LDA gives polar orthorhombic (Pca21) ZrO$_2$ with C on 3.12% of the anion sites and compensating vacancies on 3.12% of the O sites (Zr$_{32}$C$_2$O$_{60}$ periodic cell, no epitaxial constraint, relaxed lattice) (remark: not checked against measurements) an isotropic aggregate bulk modulus, (K$_V$ + K$_R$)/2 of 226 GPa and a G$_{VRH}$ of 96 GPa.